- pyrite-type MgSe2: Boltzmann equation in r2SCAN off-diagonal fraction κ_OD/κ_L at 300 K (BTE, r2SCAN) 2.39 %, anisotropy factor κ_lat(max)/κ_lat(min) at T = 300 K from the BTE with the r2SCAN meta-GGA 1.00, lowest directional κ_L at 300 K (r2SCAN, phonon BTE) 6.41 W/m·K, average relative linewidth ⟨Γ/ω⟩ at 300 K from the r2SCAN phonon Boltzmann equation 1.25 %, κ_l,avg at T = 300 K (r²SCAN) 6.4 W/m·K
- Ti5Al2C2N (space group R-3m): r2SCAN meta-GGA magnetic moment 0.00 Bohr magnetons per atom
- Sc2SbSe (space group No. 59): r2SCAN meta-GGA width of the photon-energy range with indefinite permittivity 0.00 eV, CIELAB chroma C*_ab 2, L* 67, a* value -1, CIE b* -2, lowest principal plasma energy 2.82 eV
- Bi2Mg2Yb (space group No. 164), (10-11) face: r2SCAN meta-GGA surface energy σ 0.43 J m⁻²
- Sc2Co3Cu (space group R-3m): r2SCAN meta-GGA bulk modulus B_0 129 GPa
- rock-salt hafnium nitride (space group No. 225): the Boltzmann equation for a metal (r2SCAN, scaled by Ziman's formula, with PBEsol's spin-orbit correction) phonon-limited resistivity at 77 K from the Ziman formula (r2SCAN, including any spin-orbit correction) 2.31 μΩ·cm
- ScSbO4 (space group No. 65): Meep, on r2SCAN+rVV10 with the gap of HSE06 ER of the wire-grid polarizer (WGP) at 193 nm 6.4 dB, WGP transmittance at 193 nm 63 %
- Sn5Na3 (space group No. 139): r2SCAN meta-GGA shear modulus μ 19 GPa, Young's modulus (Y) 48 GPa
- InCuY (space group No. 189): r2SCAN+rVV10 formation enthalpy -0.51 eV per atom
- ordered Sc0.25Al0.75N (space group No. 31), (100) face: r2SCAN meta-GGA surface energy σ 2.12 J m⁻²
- Sc2TeS2 (space group Immm): perturbation theory (r2SCAN) ion-clamped dielectric constant passed to AMSET 8.9
- Ta3ZrB4 (space group No. 25): r2SCAN, intrinsic part, bands filled at 300 K r2SCAN spin Hall conductivity with spin polarization parallel to the spin current 222 ħ/e S/cm, spin-Hall conductivity (SHC) at the r²SCAN level -827 ħ/e S/cm
- Fe2Tm3Ge3 (space group No. 63): DFT (PBEsol) (remark: 4f moments left out; the magnetic order is undecided) magnetic moment 0.00 Bohr magnetons per atom
- In2S5 (space group No. 15): HSE06+D3 computed VBM–CBM gap 2.00 eV
- Y4ThN5 (space group I4/m), (001) surface: r2SCAN meta-GGA surface energy σ 1.13 J m⁻²
- ordered HgSn0.5Ge0.5As2 (space group No. 82): r2SCAN+rVV10 D_calc 6.98 g/cm3, formation energy ΔE_cp relative to the most competing phases 35 meV atom⁻¹, cohesive energy (E_coh) 2.66 eV per atom, DOS at E_F 0.00 per eV per atom
- Bi2Sr4O (space group No. 107): r2SCAN+rVV10 magnetic moment 0.00 Bohr magnetons per atom
- Ti4ON3 (space group Pm-3m): r2SCAN meta-GGA shear modulus μ 177 GPa, Young's modulus (Y) 440 GPa
- Ba4OF6 (space group P42/nmc), (101) surface: r2SCAN meta-GGA surface energy σ 0.45 J m⁻²
- TbS (space group Fm-3m): r2SCAN meta-GGA electrical resistivity due to phonon scattering at 300 K in the direction of highest conductivity (r²SCAN plus any spin-orbit coupling correction) 21.86 μΩ·cm
- 3C-SiC (space group F-43m), gap: HSE06, wavelength: 193, period: 100, width: 30, height: 300: r2SCAN with the gap of HSE06, with independent particles Re(ñ) of the film at 193 nm 3.73, 193 nm k value of the film 0.51
- Ca3SbBO3 (space group No. 194): Boltzmann equation in r2SCAN+rVV10 coherence fraction κ_C/(κ_P + κ_C) at 300 K in vdW-corrected r2SCAN 8.72 %, anisotropy factor κ_lat(max)/κ_lat(min) at T = 300 K from the BTE with the r2SCAN meta-GGA 1.25, lowest directional κ_L at 300 K (r2SCAN, phonon BTE) 2.80 W/m·K, mean fractional phonon linewidth ⟨Γ/ω⟩ at T = 300 K from vdW-corrected r²SCAN 3.9 %, r2SCAN BTE lattice thermal conductivity at 300 K, averaged over x, y and z 3.03 W/m·K
- Ta3Ti (space group No. 71): r2SCAN meta-GGA v_F (rms) 3.49 10⁵ m/s, plasma frequency for light polarized along a 5.95 eV, unscreened plasma frequency along b 4.49 eV, c-axis plasma frequency 4.92 eV
- NiV2As3 (space group No. 12): r2SCAN meta-GGA shear modulus μ 75 GPa, Young's modulus (Y) 184 GPa